DFT results

When HfIr5Al4 (P4/mmm, No. 123) is calculated with DFT (r2SCAN), the length of lattice vector a is 2.974 Å, the lattice parameter c is 16.00 Å, the density is 14.64 g/cm^3, the mean nearest-neighbour distance is 2.605 Å and the shortest interatomic contact is 2.574 Å.
We ran DFT (r2SCAN) on Ti_Y (14-fold site) in MgY4Rh5 (P4/mmm, No. 123) (1 out of 16) and found that its length of lattice vector a is 3.348 Å, its lattice parameter c is 16.63 Å, its average distance from the dopant site to its 14 nearest neighbors is 3.004 Å and its relative variation of the volume per atom is -1.406 %.
We ran DFT (r2SCAN) on Cu_Pd (next to 1 Te) in Pd13Te3 (Fd-3m, No. 227) (1 out of 26) and found that its length of lattice vector a is 12.77 Å, its average nearest-neighbor distance at the doped site is 2.592 Å and its relative variation of the volume per atom is -0.467 %.
We ran DFT-PBEsol on a thin (101)-oriented layer of Rh5Zn (~10 Å thick ({331} of the parent cubic lattice)) and found that its length of lattice vector a is 2.692 Å, its length of lattice vector b is 11.45 Å, its mean nearest-neighbour distance is 2.591 Å and its thickness excluding van der Waals radii is 9.359 Å.
When CaCu2O4 (Pmna, No. 53) is calculated with hybrid DFT (HSE06), the length of lattice vector a is 5.253 Å, the length of lattice vector b is 3.990 Å and the lattice parameter c is 8.214 Å.
When Ti_Ba in cubic perovskite BaMoO3 (1 out of 8) is calculated with DFT (r2SCAN) (remark: doubtful: the cell's symmetry or starting geometry may have kept it from a lower structure), the length of lattice vector a is 4.020 Å, the average distance from the dopant site to its 12 nearest neighbors is 2.786 Å and the relative variation of the volume per atom is -1.330 %.
We ran DFT-PBEsol on Mg2GeO4 (Fd-3m, No. 227) and found that its length of lattice vector a is 8.260 Å, its density is 4.366 g/cm^3, its mean nearest-neighbour distance is 1.868 Å and its average distance between Mg and its 6 nearest neighbours is 2.064 Å. Experimentally, Mg2GeO4 (Fd-3m) has a = 8.225 Å (spinel) and a density of 4.389 g/cm³ (spinel, single crystal, 298 K).
When Cd substituting for Si (site 1 of 8) in 24R-SiC (R3m) (4.17% Cd) is calculated with DFT (r2SCAN), the length of lattice vector a is 3.098 Å, the lattice parameter c is 60.91 Å, the average distance from the dopant site to its 4 nearest neighbors is 2.181 Å and the relative variation of the volume per atom is 2.100 %.